Calculated properties

With r2SCAN-D4/SMD//B3LYP-D4, we obtain for Si–C bond cleavage in Si(OH)₃-CH₂CH₂SiH₃ (SiC or SiCO cluster model) via acid hydrolysis with H₃O⁺ in water (3 extra explicit H2O, [etchant] = 1 M, direct, adduct-free alternative to the lowest pathway found) (remark: this method missed its lab check; probably too high, as the hydronium must stay beside the bond) a largest free energy barrier at 25 °C measured from the reactants or any preceding minimum of 195.2 kJ mol⁻¹. Calculations on the Si–O bond-breaking reaction with two HF in aqueous etching of SiO₂, modeled by the Si(OH)F₂-OSiH₃ cluster (3 extra explicit H2O, [preassociated etchant] = 1 M, associative mechanism) with r2SCAN-D4/SMD//B3LYP-D4 (remark: this method missed its lab check) yield a largest free energy barrier at 25 °C measured from the reactants or any preceding minimum of 30.4 kJ mol⁻¹ and a base-10 logarithm of the per-bond Eyring rate in s⁻¹ at 25 °C and a pre-associated etchant concentration of 1 mol L⁻¹ of 7.5. With LC-ωPBE-D3(BJ)/SMD//B3LYP-D4, we obtain for HF₂⁻-induced splitting of Si(CH₃)₂(NH₂)-NHSiH₃ (SiCN model cluster) at its Si–N bond under aqueous conditions (plus 3 explicit H2O, etchant conc. 1 M, proceeding associatively on a path other than the lowest found) (remark: this method missed its lab check; ωB97M-V's Si-N barriers are far below those from measured etch rates) a largest free energy barrier at 25 °C measured from the reactants or any preceding minimum of 83.3 kJ mol⁻¹. With DLPNO-CCSD(T)/CBS//B3LYP-D4 plus ωB97M-V/SMD solvation, we obtain for the cleavage of the Ge-H bond in GeH₃-H by aqueous F⁻ (adduct-free direct pathway, 1 M etchant, 3 added explicit waters) (remark: this method missed its lab check; ωB97M-V's barriers for Ge and SiGe are far above those from measured etch rates) a largest free energy barrier at 25 °C measured from the reactants or any preceding minimum of 185.4 kJ mol⁻¹ and a log10 of the per-bond transition state theory rate in s⁻¹ at 25 °C in 1 M etchant of -19.7. With ωB97M-V/C-PCM//B3LYP-D4, we obtain for the aqueous cleavage of the Si-O bond of SiF2-O in the ring SiF2O(SiH2O)3 (a cluster model of SiO2) by F⁻ (3 further explicit waters, etchant at 1 mol/L, associative path) (remark: this method missed its lab check) a largest free energy barrier at 25 °C measured from the reactants or any preceding minimum of 54.6 kJ mol⁻¹ and a log10 of the per-bond transition state theory rate in s⁻¹ at 25 °C in 1 M etchant of 3.2. With LC-ωPBE-D3(BJ)/SMD//B3LYP-D4, we obtain for OH⁻-induced splitting of Ge(OH)₃-OGe(OH)₃ (GeO₂ model cluster) at its Ge–O bond under aqueous conditions (3 additional explicit water molecules, 1 M etchant, associative mechanism) (remark: this method missed its lab check) a largest free energy barrier at 25 °C measured from the reactants or any preceding minimum of 42.0 kJ mol⁻¹ and a log10 of the per-bond transition state theory rate in s⁻¹ at 25 °C in 1 M etchant of 5.4. With ωB97M-V/C-PCM//B3LYP-D4, we obtain for the aqueous oxidation of the Si-H bond of SiH(SiH3)2-H (a cluster model of silicon) by H2SO5 (3 further explicit waters, etchant at 1 mol/L, its parts already together, one-step oxidation) (remark: this method missed its lab check; B3LYP-D4 and ωB97M-V disagree, so the saddle may be misplaced; probably too high, as this functional overestimates saddles with a long O-O bond) a largest free energy barrier at 25 °C measured from the reactants or any preceding minimum of 153.8 kJ mol⁻¹ and a base-10 logarithm of the per-bond Eyring rate in s⁻¹ at 25 °C and a pre-associated etchant concentration of 1 mol L⁻¹ of -14.2. With ωB97M-V/SMD//B3LYP-D4, we obtain for the oxidative attack of H₂O₂ on the Ge–S bond of the GeH₂(OH)–SGeH₃ cluster model of GeS₂ in water (explicit solvation by 3 extra waters, 1 molar etchant, oxidation in more than one elementary step) (remark: this method missed its lab check; leaves out a competing branch in which the oxidant splits; B3LYP-D4 and ωB97M-V disagree, so the saddle may be misplaced; probably too high, as this functional overestimates saddles with a long O-O bond) a largest free energy barrier at 25 °C measured from the reactants or any preceding minimum of 165.1 kJ mol⁻¹, a log10 of the per-bond transition state theory rate in s⁻¹ at 25 °C in 1 M etchant of -16.1 and a log_10 of the per-bond second-order Eyring rate constant (M⁻¹ s⁻¹) at 25 °C in the dilute limit of -16.1. Calculations on Si–Si bond scission by OH⁻ in water for the silicon model cluster SiH₂F–SiH₃ (plus 3 explicit H2O, etchant conc. 1 M, proceeding associatively on a path other than the lowest found) with LC-ωPBE-D3(BJ)/SMD//B3LYP-D4 (remark: this method missed its lab check; rough, as a constrained structure stands in for a saddle) yield a largest free energy barrier at 25 °C measured from the reactants or any preceding minimum of 44.2 kJ mol⁻¹. Calculations on the hydrolysis of the Si–C bond in SiF₃-CH₂SiH₃ (a cluster model of SiC or SiCO) by water in aqueous solution (associative mechanism, in pure water, 3 extra water molecules treated explicitly) with ωB97M-V/C-PCM//B3LYP-D4 (remark: this method missed its lab check) yield a largest free energy barrier at 25 °C measured from the reactants or any preceding minimum of 157.9 kJ mol⁻¹ and a lg(k/s⁻¹) per bond from Eyring theory in pure H2O at 25 °C of -14.9. With LC-ωPBE-D3(BJ)/SMD//B3LYP-D4, we obtain for the aqueous cleavage of the Si-N bond of Si(NH2)2-NH in the ring Si(NH2)2NH(SiH2NH)2 (a cluster model of silicon nitride) by OH⁻ (3 further explicit waters, etchant at 1 mol/L, an alternative to the lowest path found, associative path) (remark: this method missed its lab check; ωB97M-V's Si-N barriers are far below those from measured etch rates) a largest free energy barrier at 25 °C measured from the reactants or any preceding minimum of 69.7 kJ mol⁻¹. Calculations on the aqueous cleavage of the Si-Si bond of Si(GeH3)2(OH)-SiH3 (a cluster model of SiGe) by HF (3 further explicit waters, etchant at 1 mol/L, associative path) with ωB97M-V/SMD//B3LYP-D4 (remark: this method missed its lab check) yield a largest free energy barrier at 25 °C measured from the reactants or any preceding minimum of 94.2 kJ mol⁻¹, a log10 of the per-bond transition state theory rate in s⁻¹ at 25 °C in 1 M etchant of -3.7 and a log_10 of the per-bond second-order Eyring rate constant (M⁻¹ s⁻¹) at 25 °C in the dilute limit of -3.7.